First-principles data

Q: What does DFT-r2SCAN give for W2RuAg [Pmm2] (at 4 GPa)?
A: The electronic DOS in a window of about ±0.2 eV centered on the Fermi energy is 0.702 states/eV per atom and the mean Fermi velocity ⟨vF⟩ is 4.111 10⁵ m/s.

Task: estimate the DFT-HSE06 result for B4N2PSb [Cm].
Answer: electronic DOS in a window of about ±0.2 eV centered on the Fermi energy 0.097 states/eV per atom

Q: What does DFT (LDA) give for CaTaO₂ [C2/m, No. 12]?
A: The electronic DOS in a window of about ±0.2 eV centered on the Fermi energy is 0.264 states/eV per atom and the mean Fermi velocity ⟨vF⟩ is 6.264 10⁵ m/s.

Task: estimate the DFT-PBEsol result for YReNi4 [F-43m] (on the lattice of YMnNi4).
Answer: electronic DOS in a window of about ±0.2 eV centered on the Fermi energy 1.255 states/eV per atom, DOS spin polarization near EF -1.60 % and maximum site-projected spin moment 1.373 μ_B

Q: What does DFT-HSE06 give for Ni₅Sn₂ [P4/mmm, No. 123] (in the unit cell of Pt₅Sn₂)?
A: The electronic DOS in a window of about ±0.2 eV centered on the Fermi energy is 0.298 states/eV per atom, the GH is 24.27 GPa, the Hill-averaged Young's modulus is 57.78 GPa, the elastic modulus C11 is 53.92 GPa, the elastic modulus C12 is 13.94 GPa and the elastic modulus C13 is 21.56 GPa.

Q: What does rMS-RPBEl give for Ca₂HfMoO₆ [Fm-3m, No. 225] (remark: doubtful: a missing or small moment may come from starting with too little spin, or none)?
A: The electronic DOS in a window of about ±0.2 eV centered on the Fermi energy is 0.437 states/eV per atom.

Q: What does WC give for HfFeAs [P-62m, No. 189] (in the unit cell of NbFeAs)?
A: The electronic DOS in a window of about ±0.2 eV centered on the Fermi energy is 0.693 states/eV per atom.

Task: estimate the DFT-PBEsol result for Mo4Co3Pt3 [P3m1] (on the lattice of Mo4Co3Ni3).
Answer: electronic DOS in a window of about ±0.2 eV centered on the Fermi energy 1.054 states/eV per atom, DOS spin polarization near EF -16.26 % and maximum site-projected spin moment 1.626 μ_B

Task: estimate the DFT (LDA) result for V5Se4 [I4/m].
Answer: electronic DOS in a window of about ±0.2 eV centered on the Fermi energy 0.782 states/eV per atom

Task: estimate the r2SCAN-L result for MgCuNiIn [F-43m, No. 216].
Answer: electronic DOS in a window of about ±0.2 eV centered on the Fermi energy 0.379 states/eV per atom and mean Fermi velocity ⟨vF⟩ 8.646 10⁵ m/s

Q: What does optB88-vdW give for body-centered cubic Sr ((111) biaxial strain, ε = +0.75%)?
A: The electronic DOS in a window of about ±0.2 eV centered on the Fermi energy is 1.074 states/eV per atom, the mean Fermi velocity ⟨vF⟩ is 2.993 10⁵ m/s, the strain-induced change in total energy is 0.588 meV/atom and the direction-averaged in-plane stress σip (positive for tension) is 0.245 GPa.

Q: What does WC give for CaAu₄Ag₂ [I4/mmm, No. 139]?
A: The electronic DOS in a window of about ±0.2 eV centered on the Fermi energy is 0.315 states/eV per atom.